Calculated properties

| Formula | Symmetry | System | Theory | Remark | Vacuum work function [eV] |
|---|---|---|---|---|---|
| (11-20)-oriented hexagonal GaHf2C surface | P6_3/mmc, #194 | 4.9 Å thin film | GGA-PBEsol | - | 3.65 |
| Ba3Ag5 | Cmcm | (110) surface, 8.9 Å film | HSE06 | - | 2.59 |
| (11-20)-oriented rhombohedral AlPtLa2 surface | R3m, #160 | 9.1 Å thin film | HSE06 | - | 3.29 |
| NbNiGe | Pnma | (100) surface, 9.4 Å film | LDA | - | 4.75 |
| (010)-oriented orthorhombic CoMoNbTi surface | Imm2, #44 | 4.3 Å thin film | GGA-PBEsol | - | 4.00 |
| (010)-oriented orthorhombic IrPdTe3 surface | Cmc2_1, #36 | 10.4 Å thin film | BEEF-vdW | - | 5.08 |
| (100)-oriented tetragonal AlInZr2 surface | I4/mmm, #139 | 8.6 Å thin film | GGA-PBEsol | - | 3.88 |
| (100)-oriented monoclinic Ni5Pt2Fe2 surface | C2/m, #12 | 12.0 Å thin film | GGA-PBEsol | - | 5.08 |
| (001)-oriented tetragonal Ir4Cr surface | I4/m, #87 | 9.4 Å thin film | GGA-PBEsol | - | 5.33 |
| (11-20)-oriented rhombohedral AgPtRu2 surface | R3m, #160 | 6.8 Å thin film | BEEF-vdW | - | 4.73 |
| (10-10)-oriented trigonal AlNi4Hf2Mg surface | P-3m1, #164 | 3.6 Å thin film | r²SCAN | - | 3.76 |
| Zn4AgNi | - | (100) slab, ~13 Å thick ({001} of the parent tetragonal lattice) | LDA | - | 4.02 |
| (10-11)-oriented rhombohedral Sc4S surface | R-3m, #166 | 5.8 Å thin film | HSE06 | doubtful: the cells may differ in a second way, such as a distortion that only some of them made, so their differences needn't come from the stated change | 3.38 |
| In2La6N | - | (111) slab, around 12 Å in thickness, indices relative to the ordered structure's axes, outermost In exchanged for Fe | GGA-PBEsol | - | 3.15 |
| (100)-oriented tetragonal ZnPtSr surface | P4/nmm, #129 | 8.7 Å thin film | GGA-PBEsol | - | 3.19 |
| Ir2PdSn4 | R-3m | (10-11) surface, 10.8 Å film | MS-PBEl | - | 4.24 |